Task: estimate the SevenNet-l3i5 (machine-learned potential) result for L12 AgCu3 in Pm-3m.
Answer: longitudinal speed of sound in a polycrystal 4.373 km/s, transverse speed of sound in a polycrystal 1.995 km/s and elastic Debye temperature 281.8 K

Task: estimate the DFT (PBEsol) result for Co8RhPt in P4/m ((001) in-plane biaxial strain of +3%).
Answer: magnetic moment 1.46 μB/atom